DFT results

HSE06 run on 3C-silicon carbide, Sn-on-Si substitution finished: shortest Sn–C separation, defect charge 0 = 2.08 Å, off-center displacement of Sn (charge state 0) = 0.00 Å